Simulation summary

Q: What does r2SCAN meta-GGA give for an O atom (bonded to 3 Ga; to 2 Ga without the defect; 3.96 Å from the defect) at interstitial H (charge -1; as a hydroxyl; nearest metals Ga at 2.2 Å, Zn at 2.5 Å, Ga at 2.5 Å, Ga at 2.7 Å and Ga at 3.1 Å) in amorphous oxide of Ga and Zn in the atomic ratio 5:1 (remark: not checked against measurements; a learned potential made the glass; metals trap two of the electrons; includes a lasting rearrangement of the glass; without the cell's charged background, about 0.2 eV higher per unit of positive charge; with the core hole its sign may differ)?
A: The initial-state ΔBE(O 1s) vs. the O mean in the defect-free film is -0.70 eV and the change in the atom's initial-state O 1s binding energy on introducing the defect is 0.80 eV.

Q: What does r2SCAN+rVV10 give for an unsupported (001) nanosheet comprising 6 cationic layers of orthorhombic Pca21-HfO2 (polar axis along c, uptake of 4 H2O per face per 26 Å² cell, face polarity as cut) (remark: not checked against measurements; the film left that phase as it relaxed, and what it became depends on the search; some molecules are loosely bound and turn easily; sensitive to the arrangement of H; the k-mesh can miss a band edge)?
A: The IP (P⁻ surface) is 6.65 eV and the EA (negative polar face) is 2.60 eV.

Q: What does ωB97X-D3(BJ) give for the gas-phase protolysis NiCp2 + CH3C(O)OH → Ni(CH3C(O)O)Cp + CpH?
A: The Ni–C bond distance (reacting bond, first reactant) is 2.19 Å, the Mayer bond order in reactant 1 of the Ni–C bond involved in the reaction is 1.87, the q(Ni) (Hirshfeld, reactant 1) is 0.23 e, the internuclear distance of the reacting H–O bond in the second reactant is 0.97 Å and the Mayer bond order of the second reactant's reacting hydrogen–oxygen bond is 0.95.

Task: estimate the HSE06 on r2SCAN geometries result for a Zn atom (bonded to 4 O; 3.24 Å from the defect) at an O vacancy holding one H (charge -1; as H on metal; the missing O was bonded to 1 In, 1 Ga and 2 Zn; nearest metals Zn at 1.3 Å, Ga at 1.9 Å, Zn at 1.9 Å, In at 2.6 Å and Ga at 3.2 Å) in a-InGaZnO4 model prepared by cooling at 3 K/ps (remark: such values missed their lab check; a learned potential made the glass; it may ionize in a larger cell; metals trap two of the electrons, and in HSE06 such forms are almost never as stable as charge +1).
Answer: electric quadrupole interaction constant C_Q(⁶⁷Zn) -27.9 MHz